Calculated properties

- ThSn6Ru4Te6 (R-3), spin-unpolarized: r2SCAN meta-GGA formation energy from the elements -0.40 eV atom⁻¹
- SrAl2O(BO3)2 (R-3c): r2SCAN meta-GGA formation energy from the elements -3.06 eV atom⁻¹
- In2AlO2 (P-3m1): r2SCAN meta-GGA formation energy from the elements -1.84 eV atom⁻¹
- AlHO (Cmmm): r2SCAN meta-GGA formation energy from the elements -1.77 eV atom⁻¹
- LaBi2O3Cl3 (P4/nmm): HSE06 hybrid DFT formation energy from the elements -1.92 eV atom⁻¹
- K2LiAsO4 (P2_1): r2SCAN meta-GGA formation energy from the elements -1.95 eV atom⁻¹
- Ga3AlN4 (P6_3mc): HSE06 hybrid DFT formation energy from the elements -0.80 eV atom⁻¹
- Y2Zn15Al2 (R-3m): r2SCAN meta-GGA formation energy from the elements -0.28 eV atom⁻¹
- PtInTaO6 (P42nm): r2SCAN meta-GGA formation energy from the elements -1.90 eV atom⁻¹
- lutetium tritelluride (Cmcm): r2SCAN meta-GGA formation energy from the elements -0.91 eV atom⁻¹
- Fe5Pd7Se8 (Pm): r2SCAN meta-GGA formation energy from the elements -0.25 eV atom⁻¹
- SrC3Br (P2_1/m): r2SCAN meta-GGA formation energy from the elements -0.77 eV atom⁻¹
- Ti2N2F (I4/mmm): DFT (PBEsol) formation energy from the elements -2.20 eV atom⁻¹
- MnBe2 (Fd-3m): r2SCAN meta-GGA formation energy from the elements -0.24 eV atom⁻¹
- Ga3PTe3 (Pc): r2SCAN meta-GGA formation energy from the elements -0.40 eV atom⁻¹
- Pb3Hf2O9F2 (C2/c): r2SCAN+rVV10 formation energy from the elements -2.26 eV atom⁻¹